Calculated properties

Crystal; System; Method; Energy of substitution [eV]
CsCl-type PdIn; Lu substituting for In, 1/16 substitution; DFT (r2SCAN); -1.3